- BeHgZn2Se2Te2 (Pmm2, orthorhombic): HSE06 calculated bandgap energy 1.19 eV
- Ba3TiNb2O9 (P-3m1, trigonal): RPBE calculated bandgap energy 0.00 eV
- MgTe (magnesium telluride), (110)-oriented film, about 12 Å thick: r²SCAN calculated bandgap energy 1.00 eV
- Nb3CN2(100) (C2/m, monoclinic), 4.7 Å film: PBEsol calculated bandgap energy 0.00 eV